First-principles data

Calculations on BiSbSeTe2 [R3m] with r2SCAN+D3(BJ) yield a hole mass (harmonic mean over directions) of 0.078 m_e.
With DFT (PBEsol), we obtain for a (1 1 0) slab of WMoN [#109] (4.5 Å thin film) a work function of 4.27 eV.
Calculations on Zr3Si2GeN8 [#5] with PET-OMat-S+D3(BJ) (machine-learned potential) (remark: doubtful: the cell and its end members may not have kept one structure) yield an energy of mixing from Zr3Ge3N8 and Zr3Si3N8 in the C2 structure of -36.60 meV/atom.
Calculations on ScGa2PO7 [Cm] with DFT (PBEsol) (remark: doubtful) yield a hole mass (harmonic mean over directions) of 4.746 m_e.
With PET-MAD-S 1.6 (machine-learned potential), we obtain for Zn2SeO [#115] a volume of 16.5 Å³ per atom.
Calculations on the (11-20) surface of MgZrN2 [R-3m] (8.0 Å film) with HSE06 hybrid DFT yield a calculated smallest direct gap of 1.830 eV.
Calculations on TaWS2Se2 [#8] with PET-OMAD-S (machine-learned potential) (remark: doubtful: it includes the strain energy of another functional's geometry) yield an energy of formation of -0.86 eV per atom.
Calculations on a (0 1 0) slab of orthorhombic BaCl2 (9.3 Å thin film) with PBE0@PBE yield an electron affinity of 0.99 eV.
Calculations on a sheet of Hf2Zr3S10 with DFT (PBE) yield an electron affinity of 5.24 eV.
Calculations on a neutral F interstitial in ZnO [F-43m] (32-atom cell) with DFT (PBE) yield a largest shift of a host atom of 0.150 Å.
With DFT (PBE), we obtain for RuCoSi2 [#4] a lattice constant a of 4.607 Å, a lattice constant b of 4.611 Å, a lattice constant c of 4.611 Å, a density of 7.329 g/cm³, a mean distance to the nearest neighbour of 2.342 Å and a β of the conventional cell of 90.32 °.
Calculations on YSc2AlN4 [P1] with DFT-LDA yield an energy of mixing from YSc3N4 and YAl3N4 in the C2/m structure of 64.88 meV/atom.